Computed values

Compound; Symmetry; Functional; Average distance from Ba to its 11 nearest neighbors [Å]
Ba2Co5Ge4; C2/m; PBEsol; 3.402